* B19′ NiTi, under uniaxial strain of -1% in the [100] direction: DFT-LDA density of states within about 0.2 eV of the Fermi level 0.761 states/eV per atom, mean Fermi velocity 1.962 10⁵ m/s, energy relative to the unstrained cell 0.400 meV/atom, uniaxial stress, positive in tension -1.049 GPa
* Mo₂IrNi (Pmmm): GGA-PBEsol Poisson's ratio (Hill average) 0.295, longitudinal speed of sound in a polycrystal 6.033 km/s, transverse speed of sound in a polycrystal 3.254 km/s, elastic Debye temperature 451.7 K
* LaLiSTe (R-3m): PBE0-1/3 calculated smallest direct gap 4.529 eV
* NaLaHfSnO6 (R3): DFT-LDA electron effective mass 0.59 m_e